transition-state theory with Eckart tunneling on PBE0-D3(BJ)//ωB97X-D3(BJ) gives the gas-phase oxidative-addition pathway from Mo(C₆H₆)(CO)₂ + CH₃CH₂I to Mo(C₂H₅)(C₆H₆)I(CO)₂ (remark: the same calculation in ωB97M-V missed its lab check on rates; may be far slower at low pressure; backside and radical paths weren't searched) a log10 of the rate constant in cm³ molecule⁻¹ s⁻¹ (100 °C, high-pressure limit) of -17.3, a log10 of the rate constant in cm³ molecule⁻¹ s⁻¹ (200 °C, high-pressure limit) of -16.9, a log10 of the rate constant in cm³ molecule⁻¹ s⁻¹ (300 °C, high-pressure limit) of -16.6 and a log10 of the rate constant in cm³ molecule⁻¹ s⁻¹ (400 °C, high-pressure limit) of -16.4.

PBEsol on r2SCAN geometries predicts that W_Mo in a-Mo₂C (mean over sites) (remark: not checked against measurements; a learned potential made the glass) has a substitution energy (against bulk W and bulk Mo) of 0.17 eV.

HSE06 on r2SCAN geometries predicts that SiGe (F-43m) with a substitutional vanadium concentration of 1.5×10²¹ cm⁻³ (6.25% of the germanium sublattice) (ordered alloy, periodic array of neutral dopants, at the undoped r2SCAN lattice, no spin-orbit coupling) (remark: not checked against measurements; its carriers are neither clearly free nor bound) has a shift on doping of the lowest level into which the conduction band edge splits (majority spin) of 0.068 eV, a spectral weight of the lowest level into which the conduction band edge splits (majority spin) of 53 %, a shift on doping of the second-lowest level into which the conduction band edge splits (majority spin) of 0.496 eV and a spectral weight of the second-lowest level into which the conduction band edge splits (majority spin) of 35 %.

r²SCAN gives diffusion of interstitial Cr in ferroelectric orthorhombic HfO₂ (path: the lowest for long-range travel along one line, charge 0) (remark: a change of spin could lower the barrier; the supercell may bias an open shell's anisotropy; not checked against measurements) a slope of the migration barrier with tensile biaxial strain in the (001) plane of -175 meV/% and a slope of the migration barrier with tensile strain under uniaxial stress along [100] of -98 meV/%.

PBEsol ΔSCF on r2SCAN+rVV10 geometries predicts that a Si atom (in C2H9N2Si; bonded to H and 2 N, and to O of the surface) of the adsorbed product of the step O-SiH(NMe2)2* + NH3 → O-SiH(NH2)(NMe2)* + HNMe2 (earlier: SiH(NMe2)3 binds at O-H and loses NMe2 as HNMe2) on α-cristobalite SiO2(101) with 4.9 single silanols per nm² (coverage 0.61 per nm²) (remark: its lab check passed, but had no case like this; the product may have lower forms) has a core-level Si 2p3/2 binding energy (from the vacuum level of the adsorbate-free surface, calibrated to one measured line) of 107.47 eV and a core-level Si 2p3/2 binding-energy shift (relative to the substrate's own line) of -0.94 eV.

r2SCAN with HSE06 band edges gives the point defect Mo_Zn in orthorhombic ordered Mg₀.₅Zn₀.₅O (Pmc2₁) (an ordered alloy) (remark: an unsure finite-size correction) a zero phonon line (electron capture at charge +3) of 2.52 eV, a relaxation energy (electron capture at charge +3) of 1.04 eV, a mean phonon energy (electron capture at charge +3) of 81 meV, a classical barrier to nonradiative capture (electron capture at charge +3) of 0.53 eV and an emission width at 300 K (electron capture at charge +3) of 0.71 eV.

TASK gives the near-interfacial N_Si defect with H incorporated in HfO₂-on-Si(001) (8.2 Å into the Si from interface 2, the lower (001) face of Si against HfO2) (remark: one site in one model; shallow levels aren't counted; the passivant doesn't stay bonded at the defect) a stable charge across the gap of Si of 0.00 e.

harmonic transition-state theory on optB88-vdW//rev-vdW-DF2 predicts that IrO(acac)* → Ir(acac)* + O* on the Ir(100) surface (acac: acetylacetonate) (remark: the same calculation in rev-vdW-DF2 missed its lab check on barriers) has a log10 of the forward rate constant in s⁻¹ (200 °C) of 6.1, a log10 of the forward rate constant in s⁻¹ (300 °C) of 7.4, a log10 of the forward rate constant in s⁻¹ (400 °C) of 8.3 and a log10 of the backward rate constant in s⁻¹ (300 °C, per site at unit coverages) of 4.7.

LAK on r2SCAN geometries predicts that a Ga atom (bonded to 5 O; 3.91 Å from the defect) at interstitial H (charge +1; as a hydroxyl; nearest metals Ga at 2.3 Å, In at 2.6 Å, Ga at 2.7 Å, In at 2.9 Å and In at 2.9 Å) in amorphous In-Ga-O with In:Ga = 1:5 (remark: such values missed their lab check; a learned potential made the glass) has a quadrupole coupling C_Q of ⁷¹Ga of 12.8 MHz.

HSE gives V_P near the interface of pseudomorphic In₀.₅Ga₀.₅As on InP(001) (2.3 Å into the InP from interface 1, at a site bonded to 4 In) (remark: one site in one model) a net spin moment (charge state 0) of 1 μB, a shortest distance across the vacancy, In-In (charge state 0) of 3.20 Å and a largest Hirshfeld spin of one atom, on In (charge state 0) of 0.28 μB.

ωB97M-V//r2SCAN+rVV10 predicts that the ligand transfer F* + SiF3Cl → Cl* + SiF4, which hands Cl to a top Ga atom (originally bonded to 3 F and 2 O) on fluorinated β-Ga₂O₃ (010) surface with an F coverage of 11.6 nm⁻² (1.37 nm² cell) (remark: not checked against measurements; includes a rearrangement after desorption; the ligand ends on another atom; the surface is metastable, as it has a lower form) has a desorption energy of the gaseous product of -0.29 eV.

r²SCAN predicts that Ca diffusing by the vacancy mechanism in orthorhombic Ni₂Si (Pnma) (on Ni's site, paired with a vacancy of Ni, axes b < a < c) has a Bader charge of Ca (in the lowest state) of 1.18 e, a magnetic moment of Ca (in the lowest state) of 0 μB, a relaxation volume (in the lowest state) of 10.2 Å³, a shortest Ca-Ni distance (in the lowest state) of 2.63 Å and a shortest Ca-Si distance (in the lowest state) of 2.65 Å.

r2SCAN+rVV10 gives WS2 (P63/mmc) (2H polytype, in tension along [10-10], other stresses relaxed) a gap between the layers (at 27.5% tensile strain) of 3.046 Å and a gap between the layers (at 30% tensile strain) of 3.038 Å.

RPBE//rev-vdW-DF2 gives HCN(ads) on Mo₃Si(110) with Si termination and a precoverage of 17.7 Si/nm² (1.35 nm² cell) (remark: the same calculation in rev-vdW-DF2 missed its lab check on clean surfaces; the search may have missed a lower arrangement of the layer) an adsorption energy (negative if bound) of -0.67 eV and a change in adsorption energy from the clean surface (positive if weaker) of 0.00 eV.

PBEsol on HSE06 geometries predicts that the point defect Co_Al in 2H-AlN (charge 0, spin 2, about Cs symmetry, nucleus: N with 3 Al at 1.88 to 1.91 Å and 1 Co at 1.93 Å, 1.93 Å from the atom with the most spin, mean of 3 alike) (remark: not a gapped ground state in this method) has an isotropic ¹⁴N hyperfine coupling a of 4.41 MHz, an axial ¹⁴N hyperfine coupling b (A∥ = a + 2b) of 1.37 MHz, a quadrupole coupling eQVzz/h of ¹⁴N of 0.69 MHz and a net spin on the atom (in its Voronoi cell) of 0.234 electrons.

r2SCAN+rVV10//rev-vdW-DF2 gives BF adsorbed on Rh(100) (remark: the same calculation in rev-vdW-DF2 missed its lab check) a formation energy (against BH3(g), HF(g) and H2(g)) of -3.62 eV.